{"compound": "decomposition IrI2* → IrI* + I* over Si-terminated IrSi(011), indexed with b < a < c", "method": "rev-vdW-DF2", "remark": "this method missed its lab check", "activation energy from the adsorbed reactant [eV]": 0.29}
{"compound": "the reaction MoH2Cp2* → MoHCp2* + H* on Mo(110) precovered with 1.7 (Cp) per nm²", "system": "1.75 nm² cell", "method": "r²SCAN+rVV10//rev-vdW-DF2", "remark": "the same calculation in rev-vdW-DF2 missed its lab check on clean surfaces' barriers", "activation energy from the adsorbed reactant [eV]": 0.44, "Ea,app (from the gas-phase reactant) [eV]": -4.16}
{"compound": "reaction Ru(Me-amd)2(CO)* → Ru(Me-amd)2* + CO* on Al-terminated RuAl(100)", "system": "Me-amd: N,N'-dimethylacetamidinate", "method": "RPBE//rev-vdW-DF2", "activation energy from the adsorbed reactant [eV]": 1.80}
{"compound": "reaction Si2* → 2 Si* on Si-terminated C54-TiSi2(111)", "method": "r²SCAN+rVV10//rev-vdW-DF2", "remark": "the same calculation in rev-vdW-DF2 missed its lab check; the saddle has no imaginary mode on a rigid slab; the surface itself rearranges", "activation energy from the adsorbed reactant [eV]": 0.63}
{"compound": "the reaction SiHF* → SiF* + H* on Si-terminated CoSi2(111)", "method": "RPBE//rev-vdW-DF2", "activation energy from the adsorbed reactant [eV]": 0.96}
{"compound": "surface reaction CH3C(C)(CH2)NH2_ads → CH3C(C)NH2_ads + CH2_ads over Co(0001)", "method": "RPBE//rev-vdW-DF2", "activation energy from the adsorbed reactant [eV]": 0.51}
{"compound": "the reaction O2* → 2 O* on Rh(111) precovered with 4.0 Cl per nm²", "system": "1.01 nm² cell", "method": "optB88-vdW//rev-vdW-DF2", "remark": "the same calculation in rev-vdW-DF2 missed its lab check on clean surfaces' barriers", "activation energy from the adsorbed reactant [eV]": 0.16, "ETS − E(separately adsorbed products) [eV]": 2.38, "ETS(covered) − ETS(clean), both relative to the gas phase [eV]": 0.24}
{"compound": "elementary step Ti(NH2)I* → TiI* + NH2* on TiN(100) with mixed N/Ti termination", "method": "RPBE//rev-vdW-DF2", "activation energy from the adsorbed reactant [eV]": 1.90}
{"compound": "CCHC(C)CHCHCC* dissociation into CCHCCHCHCC* and C* on Ru(0001)", "method": "RPBE//rev-vdW-DF2", "activation energy from the adsorbed reactant [eV]": 0.96}
{"compound": "bond scission of adsorbed SiH3CH2CHCH2 that gives CH2CHCH2* and SiH3* on the Si-terminated (111) surface of NiSi2", "method": "rev-vdW-DF2", "remark": "this method missed its lab check", "activation energy from the adsorbed reactant [eV]": 1.11, "Ea,app (from the gas-phase reactant) [eV]": 0.05}
{"compound": "reaction Mo(CH3NCH2)(N(CH3)2)3* → Mo(N(CH3)2)3* + CH3NCH2* on Mo/N-terminated β-Mo2N(001)", "method": "r²SCAN+rVV10//rev-vdW-DF2", "remark": "the same calculation in rev-vdW-DF2 missed its lab check", "activation energy from the adsorbed reactant [eV]": 0.51}
{"compound": "splitting of chemisorbed CH2OH into adsorbed HCHO and a hydrogen adatom on Si-terminated MoSi2(112) with the tetragonal structure", "method": "rev-vdW-DF2", "remark": "this method missed its lab check", "activation energy from the adsorbed reactant [eV]": 0.94}
{"compound": "C–C bond cleavage in star-shaped C4* to give CCC* + C* on the Al-terminated Al3Ti(110) surface", "system": "star-C4: three bare carbon atoms around a fourth", "method": "rev-vdW-DF2", "remark": "this method missed its lab check", "activation energy from the adsorbed reactant [eV]": 0.98}
{"compound": "the reaction Sc(CH3NC(CH3)NCH2)(Me-amd)* → Sc(Me-amd)* + CH3NC(CH3)NCH2* on Al/Sc-terminated Al3Sc(111)", "system": "Me-amd: N,N'-dimethylacetamidinate", "method": "optB88-vdW//rev-vdW-DF2", "remark": "the same calculation in rev-vdW-DF2 missed its lab check", "activation energy from the adsorbed reactant [eV]": 0.92}
{"compound": "NbCl_ads → Nb_ads + Cl_ads on NbSi2(10-12), Si-terminated", "method": "rev-vdW-DF2", "remark": "this method missed its lab check", "activation energy from the adsorbed reactant [eV]": 1.20}
{"compound": "SiH2* ⟶ SiH* + H* at the Ni-terminated (100) facet of δ-phase Ni2Si (lattice constants b < a < c)", "method": "optB88-vdW//rev-vdW-DF2", "remark": "the same calculation in rev-vdW-DF2 missed its lab check; the surface itself rearranges", "activation energy from the adsorbed reactant [eV]": 0.37}